Simulation summary

HSE06 ΔSCF on r²SCAN+rVV10 geometries predicts that a C atom (bonded to H and 2 C, and to La of the surface) of intact adsorbed acetylacetone (enol) on clean hexagonal La2O3(0001) (coverage 0.83 per nm²) (remark: not checked against measurements; at best metastable, as a reacted form is lower; a little less sure, as it converged slowly) has a C 1s CLS vs. gaseous acetylacetone (C site bonded to H and 2 C) of -1.87 eV. r²SCAN+rVV10 predicts that a surface Al atom (bonded to 3 O, and to N of the adsorbate; 0.2 Å below the adsorbate-free surface's top heavy atom) beside intact adsorbed aniline on bare amorphous Al2O3 (coverage 0.90 per nm²) (remark: one small patch, and a learned potential made the glass) has a minimum bond distance r_min(Al–O) of 1.70 angstrom, a longest Al-O bond distance of 1.80 angstrom and a bond length between surface Al and adsorbate N of 2.03 angstrom. harmonic transition-state theory on RPBE//rev-vdW-DF2 gives the reaction ZrI4* + AlH2* → AlH2I* + ZrI3* on Al-terminated D023-ZrAl3(110) a log10 of the forward rate constant in site⁻¹ s⁻¹ at 200 °C and unit coverages of 2.4, a log10 of the forward rate constant in site⁻¹ s⁻¹ at 300 °C and unit coverages of 4.2, a log10 of the forward rate constant in site⁻¹ s⁻¹ at 400 °C and unit coverages of 5.5 and a common logarithm of the rate constant of the back reaction in s⁻¹ per site, at 300 °C and unit coverages of 2.6. ωB97M-V/SMD//B3LYP-D4 predicts that the second transition state in the aqueous cleavage of the Ta-O bond of TaO(OH)2-OTaO(OH)2 (a cluster model of Ta2O5) by H3PO4 (3 further explicit waters, etchant at 1 mol/L, a path on which the metal first binds the new group; at this point: H transfer) has a Wiberg bond order between the central Ta and the leaving O of 0.63, a q_IAO(central Ta) of 2.01 e and an IAO charge on the leaving O of -0.84 e. HSE06 on r²SCAN geometries predicts that 3C-SiC (F-43m) with Mn on 3.12% of the Si sites (1.5×10²¹ cm⁻³) (periodic array of neutral dopants, at the undoped r2SCAN lattice, no spin-orbit coupling) (remark: not checked against measurements) has a conduction-band velocity normalised to the undoped value, after correction for supercell folding, at the energy to which one electron per dopant would fill the band of 0.93, a spectral weight retained by the unfolded CB at the energy that one electron per dopant would fill it to of 86 %, a relative Mn weight in conduction-band states at the one-electron-per-dopant filling level of 12 % and a host CB weight on the substitution site before doping (at EF for one electron per dopant) of 2.2 %. PBEsol on r²SCAN+rVV10 geometries gives a freestanding (001)-oriented antipolar Pbca Hf0.5Zr0.5O2 thin film with a thickness of 6 cation layers (indexed on a 10.0 × 5.2 × 5.1 Å cell, Hf and Zr in alternate planes, with 2 HF taken up on each face per 53 Å² cell) (remark: not checked against measurements; the bare film is only metastable) an integral adsorption energy per HF, starting from the uncovered film (negative for exothermic uptake) of -2.651 eV. r²SCAN+rVV10 gives the ligand transfer Cl* + Htfac → tfac* + HCl (tfac = trifluoroacetylacetonate), which hands tfac to a top Hf atom (originally bonded to 4 O and 3 Cl) on chlorinated monoclinic HfO2(-111), with 9.2 Cl per nm² (1.31 nm² cell) (remark: includes the strain of a crowded layer) a ZPE correction to the activation energy from the adsorbed state of -0.12 eV, a ZPVE correction to the saddle-point energy relative to isolated reactants of -0.09 eV and a ZPE contribution to the adsorption energy of the unreacted adsorbed state of 0.02 eV. RPBE at r²SCAN's lattice gives B replacing Si (B_Si) in sinoite (Si2N2O) (charge +1, C1 symmetry, local vibrational mode: the 2nd highest of 3, mostly of atoms other than the defect's B, in a phonon gap) (remark: its lab check passed, but had no case like this) a harmonic vibrational frequency of 834 1/cm. DFT-PBEsol gives S diffusion along the Σ19 (331)[1-10] symmetric tilt grain boundary in fcc Cu (remark: the same calculation in r2SCAN missed its lab check) a migration barrier of the S_Cu–V_Cu complex in the [1-10] direction of 0.43 eV, a migration barrier of the S_Cu–V_Cu complex in the [11-6] direction of 0.53 eV, an Em^[1-10] (S interstitial/interstitialcy) of 0.48 eV and an Em^[11-6] (S interstitial/interstitialcy) of 1.35 eV. r²SCAN+rVV10//rev-vdW-DF2 predicts that the elementary step SiH2I2* → SiH2I* + I* on the Si termination of CoSi2(111) at 5.4 nm⁻² Co precoverage (1.12 nm² cell) (remark: not checked against measurements; may include the slab's own magnetism; an adsorbed state may be short-lived; it may split as it lands) has an energy of reaction with all species adsorbed separately of -1.32 eV. DFT-PBEsol predicts that Ho-doped polar orthorhombic HfO2 (Pca2₁) with Ho on 18.8% of cation sites and charge-compensating vacancies on 4.69% of O sites (stress-free, one quasi-random Hf26Ho6O61 cell) (remark: not checked against measurements; the polar phase is strongly distorted) has an average high-frequency dielectric constant ε∞ of 4.95. HSE06 on r²SCAN geometries predicts that an H atom (neighbours Ga at 1.54 Å (which has 3 O); nearest O at 2.27 and 2.75 Å) at an O vacancy holding one H (charge 0; as H on metal; the missing O was bonded to 2 In and 1 Ga; nearest metals In at 2.0 Å, Ga at 2.2 Å, Ga at 2.9 Å, In at 3.3 Å and In at 3.6 Å) in amorphous indium gallium oxide with an atomic In:Ga ratio of 3:1 (remark: not checked against measurements; a learned potential made the glass; it may ionize in a larger cell; this form is never the stable one in HSE06) has an isotropic hyperfine coupling a_iso(¹H) of 30.3 MHz, a smallest-magnitude eigenvalue of the ¹H hyperfine matrix of 26.0 MHz, a second-strongest principal hyperfine coupling to the hydrogen-1 nucleus of 27.2 MHz and a ¹H A-tensor principal value (largest by absolute value) of 37.6 MHz. r²SCAN-D4/SMD//B3LYP-D4 gives the aqueous reaction NH2OH + SiF2(OH)(CH2SiH3) → SiH3(CH3) + SiF2(OH)(ONH2) (undissociated molecules at 1 mol/L in pure water, no explicit solvent) (remark: checked against only a few measurements) a ΔG of reaction (25 °C) of -75.4 kJ/mol. DFT-HSE06 predicts that interstitial hydrogen in amorphous indium gallium zinc oxide (In:Ga:Zn = 1:3:2) (mean over 3 sites with 1 In + 1 Ga + 1 Zn around the hydroxyl's O, Fermi level at the conduction band minimum, against ½H2) (remark: a learned potential made the glass; not checked against measurements) has an E_form, charge state +1 of -0.10 eV. DFT-r2SCAN gives vanadium replacing Si in zircon (ZrSiO4) a nearest-neighbour V–O distance, charge state +1 of 1.70 angstrom, an off-center displacement of V (charge state +1) of 0.00 angstrom, a nearest-neighbour V–O distance, charge state 0 of 1.76 angstrom, an off-center displacement of V (charge state 0) of 0.00 angstrom, a nearest-neighbour V–O distance, charge state -1 of 1.83 angstrom and an off-center displacement of V (charge state -1) of 0.00 angstrom. PBEsol on HSE06 geometries gives the Be-P pair (Be_Si–P_C) in 4H-SiC (4H polytype, charge 0, spin 1/2, on the hexagonal site of Si and the quasi-cubic site of C, about C1 symmetry, nucleus: P with 1 Be at 2.12 Å and 3 Si at 2.16 to 2.17 Å, part of the defect and with the most spin) a spin-up minus spin-down electron count in the atom's Voronoi cell of 0.182 electrons.